Simulation summary

## B-for-Si substitution near the interface of a-SiO<sub>2</sub> capping a-InGaZnO<sub>4</sub> (model 2), 3.0 Å into the a-SiO<sub>2</sub> from interface 1
TASK results
remark: one site in one model; shallow levels aren't counted; includes a wider rearrangement of the stack
stable charge state at the VBM of amorphous InGaZnO<sub>4</sub>: 0.00 e
stable charge state with the Fermi level at the conduction band minimum of a-InGaZnO<sub>4</sub>: -1 e

## O vacancy with 2 of its neighboring O swapped for 2 N, near the a-Al<sub>2</sub>O<sub>3</sub>/a-InGaZnO<sub>4</sub> interface, 6.4 Å into the a-InGaZnO<sub>4</sub> from interface 1
HISS results
remark: one site in one model; shallow levels aren't counted; includes a wider rearrangement of the stack
stable charge state at the VBM of amorphous InGaZnO<sub>4</sub>: 4 e
stable charge state with the Fermi level at the conduction band minimum of a-InGaZnO<sub>4</sub>: 0.00 e